First-principles data

We ran r²SCAN on trigonal Sn3STe2 (P-3m1) (P-3m1 ordering, 17% unlike pairs) and found that its mean density of states in a window of roughly ±0.4 eV centred on E_F is 0.063 states/eV per atom.

We ran PBE on monoclinic ordered In0.5Ga0.5N (Cm) and found that its unit cell dimension a is 12.49 Å, its length of lattice vector b is 3.390 Å, its cell length c is 5.911 Å, its density ρ is 6.380 g cm⁻³, its nearest-neighbor distance averaged over all atoms is 2.024 Å and its conventional-cell β is 117.8 °.

We ran PBE on tetragonal FeLiF4 (I41/amd) (remark: not the ground state) and found that its formation energy is -2.38 eV per atom.

When a 2D form of BiSbSe2Te (biaxially strained in plane by +2%) is calculated with MACE-MPA-0 (machine-learned potential), the strain energy is 5.537 meV/atom and the average in-plane stress (tensile positive) is 1.382 N/m.